First-principles data

TaMoCo4Zn2 (space group P4/mmm) by r²SCAN -> density 10.55 g/cm³, energy above competing phases 35 meV/atom, cohesive energy 4.52 eV/atom, states at Fermi level 0.26 per eV per atom
LaSc$_{2}$Ge$_{3}$ (lanthanum scandium germanide) (space group P6$_{3}$/mmc) by r²SCAN (remark: the magnetic order is undecided) -> largest atomic moment 0.12 μB, magnetisation 0.04 T, size of the spin polarisation at Fermi level 4 %
Mg$_{5}$S$_{2}$Se$_{3}$ (space group R$\bar{3}$m) by r2SCAN+rVV10 -> energy of formation -1.55 eV/atom
FeOsO4 (space group P-421m) by r2SCAN+U -> volume 10.7 Å³/atom
Hg3(BH4)2Te2 (space group I212121), no spin by r2SCAN+rVV10 -> calculated least direct gap 2.56 eV
FeLuMn$_{2}$O$_{9}$Sr$_{2}$ (space group Pnma) by r2SCAN+U -> volume 11.2 Å³/atom
F$_{13}$Ge$_{2}$Sc$_{2}$Te (space group P2$_{1}$/c) by HSE06 -> calculated least direct gap 2.06 eV, calculated band gap with spin-orbit coupling 1.71 eV
MgSeTe$_{4}$Zn$_{4}$ (space group R3m) by HSE06+D3 -> calculated band gap 2.44 eV